Simulation summary

H_i in a-In-Hf-Zn-O (In:Hf:Zn = 3:1:2), independent structural model 1 with 145 atoms by HSE06 + transition-state theory with r2SCAN prefactors (remark: a learned potential made the glass; the activation energy is too high, to judge by measurements on In-Ga-Zn oxides) → log10 of the defect's diffusivity in cm²/s (at 100 °C, Fermi level at the conduction band minimum, with trapping at charge -1) -17.0, log10 of the defect's diffusivity in cm²/s (at 200 °C, Fermi level at the conduction band minimum, with trapping at charge -1) -13.8, log10 of the defect's diffusivity in cm²/s (at 300 °C, Fermi level at the conduction band minimum, with trapping at charge -1) -11.7, log10 of the defect's diffusivity in cm²/s (at 400 °C, Fermi level at the conduction band minimum, with trapping at charge -1) -10.3
H_i defect in amorphous Sn-Zn oxide, cation ratio Sn:Zn = 1:2, independent structural model 2 with 154 atoms by r2SCAN + transition-state theory (remark: a learned potential made the glass; the activation energy is too high, to judge by measurements on In-Ga-Zn oxides) → log10 of the defect's diffusivity in cm²/s (at 100 °C, Fermi level at the conduction band minimum, with trapping at charge -1) -14.4, log10 of the defect's diffusivity in cm²/s (at 200 °C, Fermi level at the conduction band minimum, with trapping at charge -1) -11.4, log10 of the defect's diffusivity in cm²/s (at 300 °C, Fermi level at the conduction band minimum, with trapping at charge -1) -9.5, log10 of the defect's diffusivity in cm²/s (at 400 °C, Fermi level at the conduction band minimum, with trapping at charge -1) -8.3
oxygen vacancy (V_O) in amorphous indium gallium zinc oxide with In:Ga:Zn = 3:1:1, average of all samples by r2SCAN + transition-state theory (remark: a learned potential made the glass; not checked against measurements) → log10 of the defect's diffusivity in cm²/s (charge +2, at 100 °C) -19.0, log10 of the defect's diffusivity in cm²/s (charge +2, at 200 °C) -15.4
H_i defect in amorphous In-W oxide, cation ratio In:W = 5:1, average of all samples by HSE06 (relaxed in HSE06) + transition-state theory with r2SCAN prefactors (remark: a learned potential made the glass; the activation energy is too high, to judge by measurements on In-Ga-Zn oxides) → log10 of the defect's diffusivity in cm²/s (at 100 °C, Fermi level at the conduction band minimum, with trapping at charge -1) -18.8, log10 of the defect's diffusivity in cm²/s (at 200 °C, Fermi level at the conduction band minimum, with trapping at charge -1) -15.1, log10 of the defect's diffusivity in cm²/s (at 300 °C, Fermi level at the conduction band minimum, with trapping at charge -1) -12.6, log10 of the defect's diffusivity in cm²/s (at 400 °C, Fermi level at the conduction band minimum, with trapping at charge -1) -10.9
H_i defect in amorphous Ga-Zn oxide, cation ratio Ga:Zn = 1:1, average of all samples by r2SCAN + transition-state theory (remark: a learned potential made the glass; the activation energy is too high, to judge by measurements) → log10 of the defect's diffusivity in cm²/s (at 100 °C, Fermi level at the conduction band minimum, with trapping at charge -1) -16.2
interstitial H in amorphous Ga2O3, 180-atom sample no. 3 by DD-PBE0 + transition-state theory with r2SCAN prefactors (remark: a learned potential made the glass; the activation energy is too high, to judge by measurements) → log10 of the defect's diffusivity in cm²/s (at 100 °C, Fermi level at the conduction band minimum, with trapping at charge -1) -24.1, log10 of the defect's diffusivity in cm²/s (at 200 °C, Fermi level at the conduction band minimum, with trapping at charge -1) -19.4, log10 of the defect's diffusivity in cm²/s (at 300 °C, Fermi level at the conduction band minimum, with trapping at charge -1) -16.3, log10 of the defect's diffusivity in cm²/s (at 400 °C, Fermi level at the conduction band minimum, with trapping at charge -1) -14.1
H_i in a-In-Ga-Zn-O (In:Ga:Zn = 2:2:1), independent structural model 7 with 168 atoms by DD-PBE0 + transition-state theory with r2SCAN prefactors (remark: a learned potential made the glass; the activation energy is too high, to judge by measurements) → log10 of the defect's diffusivity in cm²/s (charge +1, at 100 °C) -15.7, log10 of the defect's diffusivity in cm²/s (charge +1, at 200 °C) -12.8, log10 of the defect's diffusivity in cm²/s (charge +1, at 300 °C) -10.8, log10 of the defect's diffusivity in cm²/s (charge +1, at 400 °C) -9.5
low-density a-InGaZnO₄ containing one V_O, ρ = 5.24 g cm⁻³, independent structural model 1 with 168 atoms by HISS + transition-state theory with r2SCAN prefactors (remark: a learned potential made the glass; not checked against measurements; corrected for the glass's own relaxation) → log10 of the defect's diffusivity in cm²/s (charge +2, at 100 °C) -22.3, log10 of the defect's diffusivity in cm²/s (charge +2, at 200 °C) -17.9